Computed values

wurtzite AlN (space group P63mc), Ga on Al's site next to Zn on Al's site, charge +1, spin 1, about Cs symmetry, nucleus: N with 2 Al at 1.90 Å, 1 Ga at 1.98 Å and 1 Zn at 2.11 Å, 3.25 Å from the atom with the most spin | HSE06 | a_iso(¹⁴N) 7.95 MHz | ¹⁴N dipolar HFCC A_dip (A∥ = A_iso + 2A_dip) 13.1 MHz | ¹⁴N quadrupole coupling constant e²qQ/h 4.81 MHz | asymmetry of the EFG tensor 0.29 | spin-up minus spin-down electron count in the atom's Voronoi cell 0.560 electrons | s-orbital spin population in the atom's PAW sphere 0.013 electrons